Co$_3$LaNiZn in P$\bar{6}$m2 was studied in PET-OMat-S (machine-learned potential), where its energy of mixing from LaNi4Zn and LaCo4Zn in the P-6m2 structure equals 10.31 meV/atom.